Crystal; Symmetry; Method; Theoretical band gap [eV]
trigonal Ga3PAs2; P3m1; PBE+D3(BJ); 0.50